{"compound": "aminated (001) surface of monoclinic HfO2 with 3.8 bridging NH2 and 3.8 bridging OH groups per nm²", "system": "intact adsorbed iPrOH, adsorbed at an areal density of 0.95/nm²", "method": "r2SCAN on r2SCAN+rVV10 geometries", "remark": "the surface is metastable, as it has a lower form", "adsorbate-induced VL shift vs. the surface before adsorption [eV]": -0.59}
{"compound": "trimethylsilylated α-cristobalite SiO2(101) (2.4 OSiMe3/nm², 2.4 OH/nm²)", "system": "intact adsorbed ZrCp(NMe2)3, adsorbed at an areal density of 0.61/nm²", "method": "r2SCAN on r2SCAN+rVV10 geometries", "remark": "one of several forms of this termination", "adsorbate-induced VL shift vs. the surface before adsorption [eV]": 0.11}
{"compound": "hydroxylated (0001) surface of α-Al2O3 with a bridging OH density of 15.3 nm⁻²", "system": "intact adsorbed BuPO3H2, adsorbed at an areal density of 0.73/nm²", "method": "r2SCAN on r2SCAN+rVV10 geometries", "adsorbate-induced VL shift vs. the surface before adsorption [eV]": 0.22}
{"compound": "bare monoclinic ZrO2(-111)", "system": "intact adsorbed trisilylamine, coverage 0.75 per nm²", "method": "r2SCAN on r2SCAN+rVV10 geometries", "remark": "at best metastable, as a reacted form is lower", "adsorbate-induced VL shift vs. the surface before adsorption [eV]": 0.23}
{"compound": "H/Ge(100)-(2×1) (1 ML, one H per dimer atom)", "system": "adsorbed product of the step Ge-H* + SiH2(NEt2)2 → Ge-SiH2(NEt2)* + HNEt2, adsorbed at an areal density of 0.78/nm²", "method": "r2SCAN on r2SCAN+rVV10 geometries", "remark": "the product may have lower forms", "adsorbate-induced VL shift vs. the surface before adsorption [eV]": -0.36}
{"compound": "bare AlN(10-10)", "system": "adsorbed product of the step Ti(NMe2)4 → Ti(NMe2)3* + NMe2*, coverage 1.08 per nm²", "method": "r2SCAN on r2SCAN+rVV10 geometries", "remark": "the product may have lower forms", "adsorbate-induced VL shift vs. the surface before adsorption [eV]": -1.14}
{"compound": "bare β-Si3N4(0001)", "system": "reacted MgCp2 (split into C5H5Mg (on N and Si) and C5H5 (on Si)), coverage 0.67 per nm²", "method": "r2SCAN on r2SCAN+rVV10 geometries", "remark": "the surface is metastable, as it has a lower form; other products may be lower", "adsorbate-induced VL shift vs. the surface before adsorption [eV]": -0.67}
{"compound": "anatase TiO2(001) hydroxylated to 4.7 terminal OH groups/nm²", "system": "reacted HF (split into F (on Ti) and H (on O)), adsorbed at an areal density of 0.78/nm²", "method": "r2SCAN on r2SCAN+rVV10 geometries", "remark": "the real surface's full reconstruction is left out; other products may be lower", "adsorbate-induced VL shift vs. the surface before adsorption [eV]": -0.48}